When the reaction N-H* + Ru(dmpd)2 → N-Ru(dmpd)* + Hdmpd (Ru(dmpd)2 = bis(2,4-dimethylpentadienyl)ruthenium) on AlN(0001) with 75% of the surface Al atoms bearing NH2 and 25% bearing NH3 (in-plane cell area 1.00 nm², pressure of the gas 10 Pa) is calculated with transition-state theory on ωB97M-V//r²SCAN+rVV10 (remark: r2SCAN+rVV10 missed its lab check on sticking probabilities; a lower path may exist; the polar slab has an unscreened field), the Arrhenius activation energy Ea with the adsorbed state as initial state, T = 250 °C is 2.83 eV, the log k (base 10, k in s⁻¹) for the surface reaction from the adsorbed state at 250 °C is -14.6, the decadic logarithm of the reverse reaction rate constant, k in s⁻¹, at 250 °C is 9.4 and the log10 of the probability of reaction per gas-surface collision at 250 °C is -24.8.